DFT results

face-centered cubic gold, Au-vacancy-assisted migration of Au-site Ru, path: the lowest for long-range travel | RPBE (remark: a rival form or path lies close; the same calculation in PBEsol missed its lab check) | migration volume (positive if pressure raises the barrier): 5.6 Å³ | slope of the migration barrier with tensile biaxial strain in the (111) plane (minimum over orientations): -27 meV/% | slope of the migration barrier with tensile biaxial strain in the (111) plane (maximum over orientations): -21 meV/% | slope of the migration barrier with tensile strain under uniaxial stress along [100] (minimum over orientations): -58 meV/% | slope of the migration barrier with tensile strain under uniaxial stress along [100] (maximum over orientations): 24 meV/%
HfO$_2$ (amorphous), reaction Hf-O + NH3 → Hf-NH2 + H-O of one molecule with one Hf-O bond, attack at Hf 7-fold coordinated by O, leaving O 2-fold coordinated by Hf with a 113° bond angle, one 1.92 Å bond chosen for low TS and product energies | transition-state theory on r2SCAN+rVV10 (remark: not checked against measurements; a learned potential made the glass; other bonds change too; may be several orders of magnitude too high; the search is unsure in glasses with a metal; the attacked bond doesn't fully break; no tunnelling or back reaction) | log10 of the rate per bond in s⁻¹ (in equilibrium with the gas at 1 bar, 25 °C): 2.9
an isolated pair of neutral H and Br atoms, lowest electronic state found, spin-unrestricted | scalar-relativistic r2SCAN | net number of unpaired spins (0.05 Å apart): 0.00 | net number of unpaired spins (0.07 Å apart): 0.00 | net number of unpaired spins (0.1 Å apart): 0.00 | net number of unpaired spins (0.125 Å apart): 0.00 | net number of unpaired spins (0.15 Å apart): 0.00 | net number of unpaired spins (0.2 Å apart): 0.00
carbon (C) (Fd$\bar{3}$m), interstitial Mg (Mg$_\text{i}$), charge q = 0, n$_{def}$ = 1×10²⁰ cm⁻³ | HSE06 (partly with r2SCAN force constants) + T-matrix and Boltzmann transport (remark: the same calculation in r2SCAN missed its lab check; from a small supercell, whose images affect the defect strongly) | lattice thermal conductivity at 300 K (free paths limited by boundaries to 20 nm): 56.2 W/(m K) | lattice thermal conductivity at 300 K (free paths limited by boundaries to 100 nm): 128 W/(m K) | lattice thermal conductivity at 300 K (free paths limited by boundaries to 1000 nm): 228 W/(m K)
product complex of the gas-phase ligand exchange Ir(acac)(CO)2 + SiH2Cl2 → IrCl(CO)2 + SiH2ClOC(CH3)(CHC(CH3)(O)), singlet; acac: acetylacetonate | ωB97X-D3(BJ) | Si-O distance (bond that the reaction forms): 1.71 Å | Si-O Mayer bond order (bond that the reaction forms): 1.60
a-InGaZnO$_4$, Zn atom (bonded to 5 O; 3.90 Å from the defect) at interstitial H (charge -1; as H on metal; nearest metals In at 1.8 Å, Zn at 2.0 Å, Ga at 2.9 Å, Ga at 3.0 Å and Ga at 3.2 Å) | DFT (r2SCAN) (remark: such values missed their lab check; a learned potential made the glass; usually not the lowest form at this charge; includes a lasting rearrangement of the glass) | quadrupole coupling C_Q of ⁶⁷Zn: -10.3 MHz | field-gradient asymmetry η: 0.78
CO⁺ + Mo(N2) + 2e⁻ fragmentation channel of gas-phase Mo(CO)(N2) under electron impact | B2GP-PLYP-D3(BJ)//ωB97X-D3(BJ) (remark: not checked against measurements; a ground state's spin is unsure; a ligand is only loosely held, with no true bond) | thermochemical threshold energy at 0 K: 15.28 eV
rhodium silicide (RhSi) (Pnma), interstitial C (C$_\text{i}$) | DFT (r2SCAN) (remark: not checked against measurements) | formation energy relative to that of C's most stable site (extreme Rh-rich limit, where a native defect costs no energy): 1.55 eV | formation energy relative to that of C's most stable site (extreme Si-rich limit, where a native defect costs no energy): 1.07 eV | formation energy relative to that of C's most stable site (chemical potentials midway between their two extremes): 0.00 eV